[r2SCAN+U] Y2CoS2O14Te2 (No. 2): EFG Vzz (Y) = -2.60 ×10²¹ V/m², EFG asymmetry (Y) = 0.85, EFG Vzz (Co) = 10.4 ×10²¹ V/m², EFG asymmetry (Co) = 0.39, magnitude of CQ(Co) = 106 MHz, highest Co NQR frequency = 22.4 MHz
[r2SCAN+rVV10] C17H11N2O4Re (P-1): H–C nearest-neighbor distance = 1.08 Å, C–O nearest-neighbor distance = 1.16 Å, N–C nearest-neighbor distance = 1.33 Å, closest C–C contact distance = 1.37 Å, Re–C nearest-neighbor distance = 1.90 Å
[r2SCAN+rVV10] Ce4TlS8 (No. 12): magnetic moment per atom = 0.08 μB per atom
[r²SCAN] Ru2La2Ca3 (No. 12): CIELAB lightness L* = 76, a* = 1, b* = 3, C*ab = 3